ωB97X-D3(BJ) gives the product complex of the gas-phase ligand exchange Ti(CH3)2Cp2 + BH3 → TiH(CH3)Cp2 + BH2CH3 (in the singlet electronic state) a Ti-C internuclear distance for the bond broken in going from reactants to products of 3.64 Å, a Mayer bond order of the Ti–C bond broken in the reaction of 0.00, a B-H internuclear distance for the bond broken in going from reactants to products of 1.28 Å, a Mayer bond order of the B–H bond broken in the reaction of 0.55, a Ti–H distance (bond formed in the reaction) of 1.87 Å and a Mayer bond order (MBO) of the Ti–H bond created during the reaction of 0.36.
ωB97X-D3(BJ) predicts that the reactant complex of the gas-phase protolysis Ti(CH3)Cl3 + (CH3)3CNH2 → Ti((CH3)3CNH)Cl3 + CH4 (singlet) has a Ti-C internuclear distance for the bond broken in going from reactants to products of 2.06 Å, a Mayer bond order of the Ti–C bond broken in the reaction of 1.15, a H-N internuclear distance for the bond broken in going from reactants to products of 1.02 Å, a Mayer bond order of the H–N bond broken in the reaction of 0.96, a Ti–N distance (bond formed in the reaction) of 2.31 Å and a Mayer bond order (MBO) of the Ti–N bond created during the reaction of 0.40.
ωB97X-D3(BJ) gives the product complex of the gas-phase ligand exchange TiCpCl3 + AlH3 → TiHCl3 + AlH2Cp (in the singlet electronic state) a Ti-C internuclear distance for the bond broken in going from reactants to products of 3.10 Å, a Mayer bond order of the Ti–C bond broken in the reaction of 0.06, an Al-H internuclear distance for the bond broken in going from reactants to products of 1.76 Å, a Mayer bond order of the Al–H bond broken in the reaction of 0.39, a Ti–H distance (bond formed in the reaction) of 1.76 Å and a Mayer bond order (MBO) of the Ti–H bond created during the reaction of 0.56.
ωB97X-D3(BJ) predicts that the vapor-phase conversion of Ti(CH$_{3}$)$_{3}$I and Al(CH$_{3}$)$_{3}$ into Ti(CH$_{3}$)$_{4}$ and Al(CH$_{3}$)$_{2}$I by exchange of ligands has a Ti–C internuclear separation for the new bond in the first-listed product of 2.06 Å, a Ti-C Mayer BO (bond formed, product 1) of 1.09, a q$_{Hirshfeld}$(Ti) in product 1 of 0.56 e, a new Al–I bond length in the second product of 2.47 Å, a Mayer bond index for the Al-I bond formed in the second product of 1.13 and a Hirshfeld charge at the Al center of the second product of 0.53 e.